Computed values

Task: estimate the r2SCAN+rVV10 result for SnTi2S3Se3 [P3m1] (-1.5% [1-100] uniaxial strain).
Answer: density of states within about 0.2 eV of the Fermi level 0.136 states/eV per atom, energy relative to the unstrained cell 2.034 meV/atom and uniaxial stress, positive in tension -1.900 GPa

Task: estimate the MACE-MPA-0 (machine-learned potential) result for In2Sc6CN [P4/mmm] (shear strain of +2.25% between the [110] and [001] directions).
Answer: energy relative to the unstrained cell 2.681 meV/atom and shear stress 2.079 GPa

Task: estimate the r2SCAN result for BaSeCl [Immm].
Answer: mean electron mass 0.40 m_e

Q: What does r2SCAN+D3(BJ) give for C4H8CuN2O4 [P21/c] (at 6 GPa)?
A: The hole mass (harmonic mean over directions) is 3.317 m_e and the largest spin moment on one atom is 0.669 μB.

Q: What does HSE06 give for CoFeSi [P3m1] ((11-20) biaxial strain, ε = +2%)?
A: The net moment is 1.06 μB/atom.

Task: estimate the vdW-DF2 result for HgCu2SiSe4 [I-42m] (remark: without LO-TO splitting).
Answer: top optical phonon 342 cm-1

Q: What does r2SCAN give for Si7GeSn6 [Imm2] (at 4 GPa)?
A: The longest distance from Ge to its first shell of neighbours is 2.573 Å and the change in volume is -5.239 %.

Task: estimate the MACE-MPA-0 (machine-learned potential) result for Ti2NbO6 [P-31m].
Answer: volume 11.1 Å³/atom

Q: What does SevenNet-0 (machine-learned potential) give for Ti3MoRu2 [P4/mmm]?
A: The shear modulus (Hill average) is 42.20 GPa, the Young's modulus (Hill average) is 118.3 GPa, the elastic constant C11 is 268.9 GPa, the elastic constant C12 is 167.8 GPa, the elastic constant C13 is 165.7 GPa and the elastic constant C33 is 265.8 GPa.

Q: What does OFR2 give for Ti15Al6Bi2As [Fmmm] (remark: doubtful: it includes the strain energy of another functional's geometry)?
A: The energy of formation is -0.35 eV/atom.

Q: What does PBEsol+DMFT give for NbWO4 [I41md] (at the lattice parameters of WVO4)?
A: The largest lasting moment of a d shell in the paramagnet is 0.028 μB, the largest instantaneous moment of a d shell is 1.435 μB and the mass enhancement of the quasiparticles is 1.039.

Q: What does MACE-MPA-0 (machine-learned potential) give for Au3Co3Fe [R3m]?
A: The bulk modulus is 152 GPa.